Computed values

r2SCAN+rVV10 run on CF2 adsorbed on bare Ru(10-10), coverage 1.09 per nm², intact (remark: at best metastable, as a reacted form is lower in r2SCAN+rVV10) finished: shortest F(adsorbate)-Ru(surface) bond length = 2.38 Å, shortest C(adsorbate)-Ru(surface) bond length = 2.05 Å, largest change in C-F bond length on adsorption = 0.131 Å